{"formula": "amorphous InGaZnO4 of low density (5.24 g/cm³)", "case": "Ga atom (neighbours O at 1.82, 1.84 and 1.86 Å; H at 1.60 Å; nearest metal Ga at 3.09 Å; 1.6 Å from the defect) at an O vacancy holding one H (charge +1; as H on metal; the missing O was bonded to 2 In and 1 Ga; nearest metals Ga at 1.8 Å, In at 2.3 Å, In at 2.4 Å, Ga at 3.3 Å and In at 3.4 Å)", "xc": "DFT-r2SCAN", "remark": "not checked against measurements; a learned potential made the glass; without the cell's charged background, about 0.2 eV higher per unit of positive charge; with the core hole its sign may differ", "initial-state Ga 1s binding energy relative to the average for gallium in the defect-free film [eV]": 0.12, "defect-induced initial-state shift in the Ga 1s binding energy of the same atom [eV]": 0.31}
{"formula": "SiGe (F-43m) with Al on 6.25% of the Ge sites (1.5×10²¹ cm⁻³)", "case": "ordered alloy, periodic array of neutral dopants, at the undoped r2SCAN lattice, no spin-orbit coupling", "xc": "DFT-r2SCAN", "remark": "not checked against measurements", "Fermi velocity relative to that of the undoped band, corrected for supercell zone folding": 0.98, "Fermi-surface spectral weight of the unfolded band [%]": 84, "Al-derived fraction of the band at the Fermi level EF [%]": 4.9, "fraction of the band on the replaced host atom prior to doping, at the Fermi surface [%]": 3.7}
{"formula": "reaction Ni(cyclo[CCHCHCHCH])(Cp)* → Ni(Cp)* + cyclo[CCHCHCHCH]* on Ni(111)", "xc": "harmonic transition-state theory on RPBE//rev-vdW-DF2", "remark": "no saddle, and the path may rise further", "log10 kf(200 °C) in s⁻¹": 0.1, "log10 kf(300 °C) in s⁻¹": 2.3, "log10 kf(400 °C) in s⁻¹": 3.8, "log₁₀(k_−1/s⁻¹), reverse step, per site with θ = 1 for each reacting adsorbate, T = 300 °C": 5.2}
{"formula": "gas-phase reaction BiH2(SH) → BiH + H2S", "xc": "PBE0-D3(BJ)", "remark": "not checked against measurements; the products need a change of spin", "enthalpy of activation at 298 K (one step) [kJ mol⁻¹]": 115.2, "one-step entropy change on activation at 298 K and 1 bar [J/(mol K)]": -1}
{"formula": "Ir", "sg": "Fm-3m", "case": "free-standing 1.78 nm thick (111) film, 8 atomic layers, 300 K, current along [1-21]", "xc": "PBEsol + non-self-consistent spin-orbit coupling on rescaled r²SCAN geometries", "remark": "not checked against measurements", "ballistic conductance per unit width at E − EF = -0.2 eV [G₀/nm]": 38.2, "ballistic conductance per unit width at E − EF = -0.1 eV [G₀/nm]": 38.0, "ballistic conductance per unit width at E − EF = +0.1 eV [G₀/nm]": 34.6, "ballistic conductance per unit width at E − EF = +0.2 eV [G₀/nm]": 34.6}
{"formula": "Hf(OEt)4 adsorbed on hydroxylated α-Al2O3(0001), with 15.3 bridging OH per nm²", "case": "molecular adsorption, coverage 0.73 nm⁻²", "xc": "rev-vdW-DF2//r²SCAN+rVV10", "remark": "not checked against measurements; counts from the monomer, though the vapour can be largely dimers", "binding energy to the surface (negative if bound) [eV]": -1.77}
{"formula": "clean (111) facet of Cu", "case": "reaction [C5H4N]* + Ru(dmbd)(CO)3 → [C5H4N]Ru(dmbd)(CO)2* + CO (Ru(dmbd)(CO)3 = tricarbonyl(2,3-dimethylbutadiene)ruthenium) at a full inhibitor layer of pyridine (bound by pyridine → C5H4N* + ½ H2; 4.7 per nm²), A = 1.48 nm² per cell", "xc": "optB88-vdW//r²SCAN+rVV10", "remark": "not checked against measurements; from a constrained structure, not a true saddle", "transition-state level, with the zero of energy at the separated reactants [eV]": 1.92, "barrier height measured from the adsorbed state [eV]": 2.57}
{"formula": "non-defect O atom near the interface of a-InGa3Zn2O8 with an a-HfO2 overlayer", "case": "2.0 Å into the amorphous HfO2 from interface 2, total charge +1, reaction: O-H → H on another O, sought towards the channel's middle", "xc": "HSE06 + transition-state theory with a kT/h prefactor", "remark": "one path at one site in one model; not checked against measurements", "decadic logarithm of the forward rate constant in 1/s, corrected for zero-point energy, at 125 °C": 1.0, "decadic logarithm of the forward rate constant in 1/s, corrected for zero-point energy, at 400 °C": 6.1, "log10 kr (s⁻¹, ZPE-corrected, T = 125 °C)": 7.9, "log10 kr (s⁻¹, ZPE-corrected, T = 400 °C)": 10.2}
{"formula": "monoclinic hafnia", "sg": "P21/c, monoclinic", "case": "C substitutional on O complexed with a S substitutional on O, charge -2, at a 4-fold site of O and a 3-fold site of O, C1 symmetry, local vibrational mode: the only one", "xc": "RPBE at r²SCAN's lattice", "remark": "its lab check passed, but had no case like this; may lie within the host's longitudinal optical band", "ν_harm [cm⁻¹]": 870}
{"formula": "electron-induced dipolar dissociation of gaseous Mg(SiH3)2 into Mg(SiH3)⁺ and SiH3⁻", "xc": "r²SCAN-D4//ωB97X-D3(BJ)", "remark": "not checked against measurements", "thermochemical threshold at 0 K [eV]": 7.65}
{"formula": "gaseous AlHMeCl", "case": "name: chlorohydrido(methyl)aluminium", "xc": "ωB97M-V//ωB97X-D3(BJ)", "E(cation, optimized) − E(cation, neutral geometry) [eV]": -0.69}
{"formula": "non-crystalline In–Ga–Zn oxide with [In]:[Ga]:[Zn] = 5:1:6", "case": "Zn atom (bonded to 4 O; 2.90 Å from the defect) at an O vacancy (charge 0; the missing O was bonded to 1 In, 1 Ga and 2 Zn; nearest metals Ga at 1.5 Å, In at 2.0 Å, Zn at 2.1 Å, Zn at 2.8 Å and Zn at 2.9 Å)", "xc": "LAK on r²SCAN geometries", "remark": "such values missed their lab check; a learned potential made the glass", "⁶⁷Zn NQCC (C_Q) [MHz]": 38.5}
{"formula": "non-crystalline In–Ga–Zn oxide with [In]:[Ga]:[Zn] = 1:2:1", "case": "O atom (bonded to 2 In and 1 Zn; 3.26 Å from the defect) at an O vacancy (charge 0; the missing O was bonded to 3 Ga; nearest metals Ga at 1.6 Å, Ga at 1.6 Å, Ga at 2.4 Å, Ga at 3.2 Å and Zn at 3.4 Å)", "xc": "DFT-r2SCAN", "remark": "not checked against measurements; a learned potential made the glass; with the core hole its sign may differ", "initial-state O 1s binding energy relative to the average for oxygen in the defect-free film [eV]": -0.71, "defect-induced initial-state shift in the O 1s binding energy of the same atom [eV]": -0.02}
{"formula": "tetragonal Hf2Zn", "sg": "I4/mmm, tetragonal", "xc": "RPBE", "unit-cell parameter a [Å]": 3.274, "lattice constant c [Å]": 11.429, "lab value": "a = 3.25, c = 11.21 Å (MoSi2 type)"}
{"formula": "atomic Cl adsorbed on Si(111), with one OH on each top Si atom", "case": "at an adsorbate coverage of 0.87 per square nanometre", "xc": "r²SCAN+rVV10", "remark": "a self-trapped state could be lower; the gap nearly closes, so it's sensitive to the cell and method; an idealized termination", "d_min(H···Cl) for O-H···Cl hydrogen bonds donated by the surface [Å]": 1.94}
{"formula": "gas-phase dissociative electron attachment e⁻ + GaCpMe2 → GaCpMe⁻ (rearranged) + CH3", "xc": "r²SCAN-D4//ωB97X-D3(BJ)", "remark": "not checked against measurements", "thermochemical threshold at 0 K [eV]": 1.37}
{"formula": "fcc Al(111) / Al-terminated θ-CuAl2(110) junction", "case": "stack given from the bottom up, 3/1 in-plane cell matching, maximum strain 1%, parallel close-packed rows", "xc": "DFT-r2SCAN", "remark": "this method missed its lab check; an idealized interface", "W_adh, CuAl2 on Al [J m⁻²]": 1.78}
{"formula": "the gas-phase dissociation AlF2Br → AlF2 + Br", "xc": "ωB97M-V//ωB97X-D3(BJ)", "remark": "not checked against measurements", "BDE(0 K) [eV]": 4.27}
{"formula": "initially bare MgO(100), after adsorbing 5.7 HCl per nm²", "case": "1.41 nm² cell", "xc": "HSE06//r²SCAN+rVV10", "remark": "a rebuilt layer, which a real surface needn't reach", "shift of the vacuum level from the unmodified surface, relative to the potential deep in the slab [eV]": 2.68}
{"formula": "dissociation of adsorbed HN(CH3)2 into adsorbed N(CH3)2 and H on the Al/Sc-terminated Al3Sc(111) surface", "xc": "optB88-vdW//rev-vdW-DF2", "remark": "the same calculation in rev-vdW-DF2 missed its lab check", "activation energy (Ea) relative to the adsorbed reactant state [eV]": 1.07, "transition-state energy referenced to the vapour-phase reactant [eV]": -0.13}
{"formula": "MoO2Cl adsorbed on Si-terminated hexagonal MoSi2(10-11)", "xc": "detailed balance with unit sticking on r²SCAN+rVV10//rev-vdW-DF2", "remark": "the same calculation in rev-vdW-DF2 missed its lab check on binding energies", "log₁₀ of the desorption rate coefficient in s⁻¹ at 200 °C": -34.6, "log₁₀ of the desorption rate coefficient in s⁻¹ at 300 °C": -25.3, "log₁₀ of the desorption rate coefficient in s⁻¹ at 400 °C": -18.8}
{"formula": "orthorhombic Hf3P2", "sg": "Pnma, orthorhombic", "xc": "optB88-vdW//rev-vdW-DF2", "remark": "not checked against measurements", "formation energy per atom (from solid Hf and black phosphorus) [eV atom⁻¹]": -1.15}
{"formula": "interstitial N2 molecule in a-InGaZnO of composition In:Ga:Zn = 1:1:2", "case": "charge state 0, molecular N2, neither N atom bonded to a metal", "xc": "DFT-r2SCAN", "remark": "a learned potential made the glass", "nitrogen–nitrogen bond length [Å]": 1.096, "largest harmonic vibrational wavenumber with only the defect atoms free to move [cm⁻¹]": 2368, "avg. Bader charge per atom of that N [e]": -0.04}
{"formula": "β-Si3N4(0001) surface terminated with 6.0 OH nm⁻² and 6.0 NH nm⁻²", "case": "reaction O-H* + Hf(NEtMe)4 → O-Hf(NEtMe)3* + HNEtMe (Hf(NEtMe)4 = tetrakis(ethylmethylamido)hafnium), 1.50 nm² supercell, gas pressure 10 Pa", "xc": "transition-state theory on ωB97M-V//r²SCAN+rVV10", "remark": "r2SCAN+rVV10 missed its lab check on sticking probabilities; an upper limit; no saddle was found; the slab has a lower form", "lg(r_net / s⁻¹) per site, competing pathways excluded, T = 150 °C": 4.1, "lg(r_net / s⁻¹) per site, competing pathways excluded, T = 250 °C": 4.1, "lg(r_net / s⁻¹) per site, competing pathways excluded, T = 350 °C": 4.0, "lg(r_net / s⁻¹) per site, competing pathways excluded, T = 450 °C": 4.0}